Calculated properties

Task: estimate the PBEsol result for CuTe2I (100) (#14) (7.9 Å film).
Answer: mean distance to the nearest neighbour 2.525 Å, distance between the film's outermost nuclei 5.676 Å and shortest distance between two atoms 2.481 Å

Q: What does PBEsol give for beta-cobalt monoaluminide (110) (8.0 Å film)?
A: The mean distance to the nearest neighbour is 2.419 Å, the distance between the film's outermost nuclei is 6.207 Å and the shortest distance between two atoms is 2.388 Å.

Task: estimate the LDA result for a (110) thin film of magnesium monoxide (MgO) (about 8 Å thick, with Cd for the outermost Mg).
Answer: mean distance to the nearest neighbour 1.965 Å, height between the outermost atoms 6.705 Å and distance from a replaced site to the nearest atom of the rest of the film 2.077 Å

Task: estimate the PBE result for AgCrTe2 (11-20) (#160) (4.1 Å film).
Answer: mean distance to the nearest neighbour 2.665 Å, distance between the film's outermost nuclei 2.829 Å and shortest distance between two atoms 2.614 Å

Task: estimate the PBEsol result for PtNi2 (10-11) (#164) (10.7 Å film).
Answer: mean distance to the nearest neighbour 2.428 Å, distance between the film's outermost nuclei 9.219 Å and shortest distance between two atoms 2.342 Å

Q: What does PBE give for the (10-10) surface of Mn3Ni6InGa2 (P-3m1) (7.2 Å film)?
A: The mean distance to the nearest neighbour is 2.436 Å, the distance between the film's outermost nuclei is 5.812 Å and the shortest distance between two atoms is 2.339 Å.

Q: What does PBEsol give for a (100) slab of magnesium metagermanate (MgGeO3) (#12) (5.3 Å film)?
A: The mean distance to the nearest neighbour is 1.868 Å, the distance between the film's outermost nuclei is 4.021 Å and the shortest distance between two atoms is 1.770 Å.

Task: estimate the r2SCAN result for Ge2N2O (110) (#36) (14.8 Å film).
Answer: mean distance to the nearest neighbour 1.777 Å, distance between the film's outermost nuclei 13.15 Å and shortest distance between two atoms 1.721 Å

Q: What does PBE give for Nb3CN2 (11-20) (#187) (6.0 Å film)?
A: The mean distance to the nearest neighbour is 2.111 Å, the distance between the film's outermost nuclei is 4.302 Å and the shortest distance between two atoms is 2.033 Å.

Q: What does PBEsol give for rock salt scandium(III) nitride (001) (8.9 Å film)?
A: The mean distance to the nearest neighbour is 2.171 Å, the distance between the film's outermost nuclei is 6.595 Å and the shortest distance between two atoms is 2.161 Å.

Q: What does PBE give for the (111) surface of fluorite CdF2 (Fm-3m) (12.7 Å film)?
A: The mean distance to the nearest neighbour is 2.379 Å, the distance between the film's outermost nuclei is 11.16 Å and the shortest distance between two atoms is 2.378 Å.

Q: What does PBEsol give for HgSn3 (0001) (#194) (8.2 Å film)?
A: The mean distance to the nearest neighbour is 3.185 Å, the distance between the film's outermost nuclei is 6.120 Å and the shortest distance between two atoms is 3.147 Å.

Q: What does r2SCAN give for Na2PdC2 (11-20) (#164) (4.5 Å film)?
A: The mean distance to the nearest neighbour is 1.871 Å, the distance between the film's outermost nuclei is 2.339 Å and the shortest distance between two atoms is 1.262 Å.

Q: What does r2SCAN give for GaAl4Sb5 (100) (#44) (6.5 Å film)?
A: The mean distance to the nearest neighbour is 2.657 Å, the distance between the film's outermost nuclei is 4.865 Å and the shortest distance between two atoms is 2.636 Å.

Task: estimate the PBEsol result for MnCoPtNi (110) (#25) (4.3 Å film).
Answer: mean distance to the nearest neighbour 2.429 Å, distance between the film's outermost nuclei 2.295 Å and shortest distance between two atoms 2.354 Å

Task: estimate the PBEsol result for W2MoSi6 (100) (#12) (7.8 Å film).
Answer: mean distance to the nearest neighbour 2.539 Å, distance between the film's outermost nuclei 6.345 Å and shortest distance between two atoms 2.525 Å

Task: estimate the PBE result for tetragonal silver gallium disulfide (110) (6.1 Å film).
Answer: mean distance to the nearest neighbour 2.321 Å, distance between the film's outermost nuclei 4.861 Å and shortest distance between two atoms 2.212 Å

Q: What does PBEsol give for orthorhombic lanthanum lutetium oxide (001) (8.7 Å film)?
A: The mean distance to the nearest neighbour is 2.192 Å, the distance between the film's outermost nuclei is 7.315 Å and the shortest distance between two atoms is 2.068 Å.

Task: estimate the PBEsol result for the (0001) surface of Ni2In3 (P-3m1) (10.5 Å film).
Answer: mean distance to the nearest neighbour 2.617 Å, distance between the film's outermost nuclei 8.946 Å and shortest distance between two atoms 2.594 Å

Task: estimate the r2SCAN result for the (010) surface of Sc4AlN5 (Immm) (4.4 Å film).
Answer: mean distance to the nearest neighbour 2.106 Å, distance between the film's outermost nuclei 2.636 Å and shortest distance between two atoms 1.993 Å

Task: estimate the r2SCAN result for GaAlP2 (11-20) (#156) (7.7 Å film).
Answer: mean distance to the nearest neighbour 2.317 Å, distance between the film's outermost nuclei 6.137 Å and shortest distance between two atoms 2.291 Å

Task: estimate the PBE result for the (11-20) surface of YAlO3 (R-3c) (5.3 Å film).
Answer: mean distance to the nearest neighbour 1.928 Å, distance between the film's outermost nuclei 4.490 Å and shortest distance between two atoms 1.816 Å

Q: What does PBE give for the (11-20) surface of Ba2ScTaS6 (R-3) (14.1 Å film)?
A: The mean distance to the nearest neighbour is 2.532 Å, the distance between the film's outermost nuclei is 13.30 Å and the shortest distance between two atoms is 2.278 Å.

Q: What does PBE give for the (101) surface of SrNi2As2 (I4/mmm) (7.7 Å film)?
A: The mean distance to the nearest neighbour is 2.472 Å, the distance between the film's outermost nuclei is 6.799 Å and the shortest distance between two atoms is 2.302 Å.

Q: What does PBEsol give for the (100) surface of Ta5MoC6 (C2/m) (4.7 Å film)?
A: The mean distance to the nearest neighbour is 2.154 Å, the distance between the film's outermost nuclei is 3.158 Å and the shortest distance between two atoms is 2.099 Å.

Q: What does PBEsol give for fluorite-type cobalt disilicide (110) (#225) (5.6 Å film)?
A: The mean distance to the nearest neighbour is 2.276 Å, the distance between the film's outermost nuclei is 3.769 Å and the shortest distance between two atoms is 2.262 Å.

Q: What does PBE+D3(BJ) give for a 2D sheet of InGaS2 (#160) (1 layer)?
A: The mean distance to the nearest neighbour is 2.445 Å, the height between the outermost atoms is 4.945 Å and the lattice constant a is 3.724 Å.

Q: What does PBE give for R-diniobium pentoxide (100) (#12) (6.5 Å film)?
A: The mean distance to the nearest neighbour is 1.870 Å, the distance between the film's outermost nuclei is 4.618 Å and the shortest distance between two atoms is 1.810 Å.

Q: What does PBE give for NbTiO4 (010) (#65) (13.6 Å film)?
A: The mean distance to the nearest neighbour is 1.958 Å, the distance between the film's outermost nuclei is 12.96 Å and the shortest distance between two atoms is 1.820 Å.

Q: What does r2SCAN give for a (001) slab of stannic sulfide (SnS2) (#227) (10.4 Å film)?
A: The mean distance to the nearest neighbour is 2.525 Å, the distance between the film's outermost nuclei is 8.306 Å and the shortest distance between two atoms is 2.466 Å.

Q: What does PBE give for TaNb2N3 (10-10) (#189) (4.5 Å film)?
A: The mean distance to the nearest neighbour is 2.028 Å, the distance between the film's outermost nuclei is 2.964 Å and the shortest distance between two atoms is 1.986 Å.

Task: estimate the PBEsol result for a 2D sheet of Pt4Se5S3.
Answer: mean distance to the nearest neighbour 2.423 Å, height between the outermost atoms 2.709 Å, lattice constant a 7.263 Å, lattice constant b 12.58 Å, mean distance from S to its 3 nearest neighbours 2.384 Å and mean distance from Se to its 3 nearest neighbours 2.494 Å